Computed values

A hydroxyl's H at interstitial H (charge +1) in amorphous InGaZnO4 (cooled at 3 K/ps) was studied in r²SCAN (remark: such values missed their lab check, which had only other elements; a learned potential made the glass; some sites include a lasting rearrangement of the glass), where its average absolute value of C_Q(²H) across 26 sites equals 0.234 MHz, its min abs(C_Q) for ²H over 26 sites equals 0.145 MHz, its ²H C_Q magnitude (max. of 26 sites) equals 0.299 MHz, its 1σ width of the distribution of ²H quadrupolar coupling (C_Q) magnitudes over 26 sites equals 0.040 MHz, its ²H quadrupole coupling e²qQ/h (C_Q), average magnitude over the 4 sites with the H-bearing O bonded to 2 In and 1 Zn equals 0.270 MHz and its ²H quadrupole coupling e²qQ/h (C_Q), average magnitude over the 3 sites with the H-bearing O bonded to 1 In and 1 Ga equals 0.210 MHz.